Within DFT (r2SCAN), Pd<sub>3</sub>IrNi<sub>4</sub> [I4/mmm, #139] is found to have a field gradient Vzz (Ir) of 5.01 ×10²¹ V/m² and a field gradient's asymmetry (Ir) of 0.00.